Computed values

CoCr2Te4, slab model of the (001) surface, about 12 Å thick (on the ordered crystal's own axes), with Se for the outermost Te | MVS | computed energy gap: 0.00 eV
UIrSn (space group P-62m, no. 189) | LDA | computed energy gap: 0.00 eV
Rh2Sn (space group Pnma), (110) surface, 10.0 Å film | HSE12 | computed energy gap: 0.00 eV
ScInSi2O7 (space group Imma, no. 74) | DD-RSH-CAM | computed energy gap: 5.94 eV
Ti3S (space group Cmcm) | HSE06 | computed energy gap: 0.00 eV [experiment: Ti3S (phase not stated): band gap 0 eV (metallic, no gap)]
Sr2RuH6 (space group Fm-3m, no. 225) | HSE06 | computed energy gap: 3.65 eV
(11-20)-oriented Ba2Pd6AlSb surface (space group R-3m, no. 166), 6.8 Å film | optB88-vdW | computed energy gap: 0.00 eV
barium magnesium tetrafluoride (BaMgF4), slab model of the (010) surface, about 7 Å thick, with H for the outermost F | HSE06 | computed energy gap: 4.48 eV
SrCaMg5Ag (space group Pm, no. 6) | HSE06 | computed energy gap: 0.00 eV
NbPtSi (space group Pnma), (110) surface, 8.2 Å film | HSE06 | computed energy gap: 0.00 eV
(010)-oriented ZrPd2Si2 surface (space group Cmc21, no. 36), 16.8 Å film | HSE12s | computed energy gap: 0.00 eV
CsLuTe2 (space group P63/mmc, no. 194) | r2SCAN | computed energy gap: 1.70 eV